DFT results

When Cl/Cu(100) (fcc) with one Cl adatom per cell (A = 102 Å² per surface cell) is calculated with DFT-r2SCAN, the mean Cu-Cl bond length between added atoms and the substrate is 2.46 Å.